Computed values

Formula  Symmetry  System  Method  Remark  Result
NaAs3O4Br2  Amm2  on the lattice of NaSb3O4Br2  DFT-r2SCAN  -  calculated energy band gap 1.0 eV
CrFe3S4  P-43m  -  optB88-vdW  -  magnetic moment 0.2 μB per atom
Mg3BN3  P4/mmm  -0.75% biaxial strain in the (100) plane  GLLB-SC  -  calculated minimum direct band gap 1.910 eV
MgCu2HfTe4  I-42m  -  PET-OMat-S+D3(BJ) (machine-learned potential)  -  V/N 29 Å^3/atom
C6H10O6  C2  at a pressure of 6 GPa  DFT-r2SCAN  doubtful  electron band mass 5.88 mₑ
Ni3Au  I4/mmm  at the lattice parameters of Ni3Cu  DFT-PBEsol  -  electronic density of states near the Fermi level (within about 0.2 eV) 1.521 states/eV per atom; spin polarization near EF -72.82 %; maximum spin magnetic moment on a single atom 0.474 Bohr magnetons
Mn3GeTe4  I-42m  -  DFT-r2SCAN  not the ground state  E_form -0.4 eV atom⁻¹
TaMnIr2  P4/mmm  spins 120° spiral  DFT (LDA)  doubtful  energy relative to the solution from a ferromagnetic initial guess 26.08 meV per Mn atom
Ru3RhAl4  Cmmm  -  r2SCAN-L  -  electronic density of states near the Fermi level (within about 0.2 eV) 0.638 states/eV per atom
VFe2Pd6  Fmmm  -  DFT-PBEsol  doubtful  V/N 14 Å^3/atom
HP1-SiS2  P21/c  -  rev-vdW-DF2  -  hole effective mass mh* harmonically averaged over directions 1.410 mₑ
V2Cu3Ni3  Pmmm  uniaxially strained by +3.6% along [010], zero transverse strain  TASK  -  magnetic moment 0.7 μB per atom